Computed values

Crystal	Case	Method	Remark	r(Al-O) [Å]	Shortest Al–C bond length [Å]	Largest bonded Al–C distance [Å]	Shortest Al–W_surf bond distance [Å]	Largest Al(adsorbate)–W(surface) bond distance [Å]	Δz above the uppermost heavy atom of the adsorbate-free surface [Å]
adsorbate-free W(110)	Al atom (bonded to O and 2 C, and to 2 W of the surface) of intact adsorbed AlMe2(OiPr), coverage 0.88 per nm²	r²SCAN+rVV10	at best metastable, as a reacted form is lower	1.84	1.96	2.04	2.77	2.79	2.3